First-principles data

## Ba₂GeS [Pnma, #62]
r2SCAN+rVV10 results
charge-current spin polarization P_j (majority spin positive): 0.0 %
RMS Fermi velocity v_F,rms: 2.89 10⁵ m/s
lowest intraband plasma frequency over all polarization directions: 0.35 eV
ρ × λ: 256.1 10⁻¹⁶ Ω m²
ρλ figure of merit along the optimum axis: 135.2 10⁻¹⁶ Ω m²
ρ × λ (worst-case axis): 823.5 10⁻¹⁶ Ω m²

## Ti₇Rh₉ [Cmm2, #35]
DFT (r2SCAN) results
charge-current spin polarization P_j (majority spin positive): 0.0 %
lowest intraband plasma frequency over all polarization directions: 2.77 eV
intraband plasma frequency maximised over crystal directions: 3.39 eV
ρ × λ: 14.6 10⁻¹⁶ Ω m²
ρλ figure of merit along the optimum axis: 11.8 10⁻¹⁶ Ω m²
ρ × λ (worst-case axis): 17.9 10⁻¹⁶ Ω m²

## Ho2CuSb4 [Pccm]
r2SCAN+rVV10 results
charge-current spin polarization P_j (majority spin positive): 0.0 %
RMS Fermi velocity v_F,rms: 8.17 10⁵ m/s
lowest intraband plasma frequency over all polarization directions: 2.37 eV
ρ × λ: 18.6 10⁻¹⁶ Ω m²
ρλ figure of merit along the optimum axis: 13.1 10⁻¹⁶ Ω m²
ρ × λ (worst-case axis): 55.7 10⁻¹⁶ Ω m²

## CaPt₃O₄ [Pm3̄n, #223]
DFT (r2SCAN) results
charge-current spin polarization P_j (majority spin positive): 0.0 %
lowest intraband plasma frequency over all polarization directions: 1.73 eV
intraband plasma frequency maximised over crystal directions: 1.73 eV
ρ × λ: 62.8 10⁻¹⁶ Ω m²
ρλ figure of merit along the optimum axis: 62.8 10⁻¹⁶ Ω m²
ρ × λ (worst-case axis): 62.8 10⁻¹⁶ Ω m²